* AlGa3As4 [Amm2, No. 38]: HISS mean atomic volume 22.5 Å³/atom
* Lu2MgGeO6 [R3, No. 146]: r²SCAN mean atomic volume 11.1 Å³/atom
* BiGaSe4 [Cmmm, No. 65]: r²SCAN mean atomic volume 27.2 Å³/atom
* Rh3Sc2Ca [P4/mmm, No. 123]: HSE12s mean atomic volume 17.5 Å³/atom
* Ir3NiLa4 [Pm, No. 6]: PET-OMat-S (machine-learned potential) mean atomic volume 29.8 Å³/atom
* Sc3AgAs2Se2 [P-4m2, No. 115]: WC mean atomic volume 27.0 Å³/atom
* AgPtW [P4/nmm, No. 129], -2.4% biaxial strain in the (001) plane: GGA-PBEsol mean atomic volume 15.3 Å³/atom
* GaIn3P4 [Pmm2, No. 25]: r²SCAN+D3(BJ)-ATM mean atomic volume 24.0 Å³/atom